Computed values

baddeleyite-type HfO$_2$, Ru$_\text{i}$, charge +3, spin 1/2, about Ci symmetry, nucleus: O with 3 Hf at 2.06 to 2.08 Å, 3.7 Å from the atom with the most spin, mean of 2 alike by r2SCAN on HSE06 geometries => eQV_zz/h at the ¹⁷O nucleus -0.64 MHz, atomic spin population (Voronoi partitioning) 0.004 electrons